Calculated properties

When SrYSi4 in I-4m2, No. 119 (in the SrYAl4 lattice) is calculated with DFT (PBEsol) (remark: without LO-TO splitting), the highest-frequency Γ mode without LO–TO splitting is 382 cm^-1.

When Be2Zn3S4Se in I-4m2, No. 119 (sheared by +2.4% between the [100] and [001] axes) is calculated with DFT (PBEsol) (remark: without LO-TO splitting), the highest-frequency Γ mode without LO–TO splitting is 590 cm^-1.

When ZnHgS2 in Pmn21, No. 31 (-1.5% (001) biaxial strain) is calculated with r2SCAN meta-GGA (remark: without LO-TO splitting), the highest-frequency Γ mode without LO–TO splitting is 332 cm^-1.

When Hg4Cu in I4/mmm, No. 139 is calculated with PET-OMat-S (machine-learned potential) (remark: without LO-TO splitting), the highest-frequency Γ mode without LO–TO splitting is 105 cm^-1.

We ran r2SCAN meta-GGA on CuMn2As2O8 in P-1, No. 2 (in the CuZn2As2O8 lattice) (remark: without LO-TO splitting) and found that its highest-frequency Γ mode without LO–TO splitting is 858 cm^-1.

When HfCu3 in Pm-3m (on the lattice of VCu3) is calculated with DFT (PBEsol) (remark: without LO-TO splitting), the highest-frequency Γ mode without LO–TO splitting is 246 cm^-1.

We ran DFT (PBEsol) on Ca3YLu2Ir6 in Cmmm (remark: without LO-TO splitting) and found that its highest-frequency Γ mode without LO–TO splitting is 259 cm^-1.

We ran SevenNet-0 (machine-learned potential) on Pt2Zn2Ge in P-3m1, No. 164 (remark: without LO-TO splitting) and found that its highest-frequency Γ mode without LO–TO splitting is 176 cm^-1.